With DFT-PBEsol, we obtain for CdIn2S4 in I-4, tetragonal (in the CdGa2S4 lattice) (remark: doubtful) a theoretical smallest direct gap of 1.392 eV. As measured, unstrained CdIn2S4 (spinel, Fd-3m) has a smallest direct gap of 2.62 eV (300 K, allowed transition, optical). Calculations on Y2NO in R-3m, rhombohedral (in the Sc2NO lattice) with DFT (r2SCAN) yield a mean distance to the nearest neighbour of 2.231 Å and a mean distance from the Y site to its 6 nearest neighbours of 2.236 Å. Calculations on ZrVCr4 in F-43m, cubic with RPA@r²SCAN yield an energy of mixing from ZrCr2 and VCr2 in the Fd-3m structure of 6.429 meV/atom. With DFT (r2SCAN), we obtain for CuAgGa2Se2Te2 in P1, triclinic a lowest optical phonon at the zone centre (negative if imaginary) of 43.63 cm⁻¹. Calculations on MgZn2O3 in I4/mmm, tetragonal (1.5 GPa) with DFT (r2SCAN) yield a volume of 10 Å³/atom. Calculations on Pd9AlIn2 in Immm, orthorhombic with DFT-PBEsol yield a lowest optical phonon at the zone centre (negative if imaginary) of 65.29 cm⁻¹. Calculations on SrThBr6 in C2/m (on the lattice of CaThBr6) with PET-MAD-S 1.6+D3(BJ) (machine-learned potential) (remark: without LO-TO splitting) yield a highest zone-center phonon frequency of 204 cm-1. With r²SCAN+SOC, we obtain for Fr2SbIBr4 in I4mm, tetragonal (remark: doubtful) a mean electron effective mass of 2.29 m_e.